Within DFT-PBEsol, the Va(S)⁰ defect (site 4 of 4) in a sheet of ScPS₄ (36-atom simulation cell) (remark: doubtful) is found to have an electron affinity of 4.62 eV.
In₂O₃(0 1 0) surface (Pbcn) (slab thickness = 11.1 Å) was studied in DFT (r2SCAN), where its surface energy equals 1.58 J/m².
Ag₅Cu₂(1 0 0) surface (C2/m) (slab thickness = 9.5 Å) was studied in N12, where its work function equals 3.98 eV.
A sheet of ZrSnS4 was studied in DFT-PBEsol, where its ionization potential equals 6.52 eV.